Simulation summary

At the harmonic transition-state theory on RPBE//rev-vdW-DF2 level, the decomposition of surface-bound N2H4 to surface-bound NH2NH and H on Mo(110) with 1.7 coadsorbed (CH3)3CN per nm² (supercell area of 1.75 nm²) (remark: any barrier to entering the layer is left out) shows a log10 of the reactive sticking coefficient at 300 °C, neglecting site blocking by the layer of -2.3.